Computed values

PBE0-D3(BJ)//ωB97X-D3(BJ) predicts that the electron-induced heterolytic cleavage TaF(NH₂) → Ta(NH₂)⁺ + F⁻ in the gas phase (remark: not checked against measurements; a ground state's spin is unsure) has a thermodynamic energy threshold E_thr at 0 K of 9.98 eV.

HSE06 on r2SCAN geometries gives an O atom (neighbours In at 2.14 Å (which has 4 O), In at 2.16 Å (5 O), In at 2.24 Å (5 O), In at 2.43 Å (6 O); 3.0 Å from the defect) at an O vacancy (charge +1; the missing O was bonded to 3 In; nearest metals In at 1.8 Å, In at 2.3 Å, In at 3.4 Å, In at 3.6 Å and In at 3.7 Å) in amorphous In-Zn oxide (In:Zn = 2:1) (remark: a learned potential made the glass; it may ionize in a larger cell; this form is never the stable one in HSE06) an integrated s spin density within the atom's PAW sphere of 0.008 electrons and an atomic p spin population (PAW sphere) of 0.061 electrons.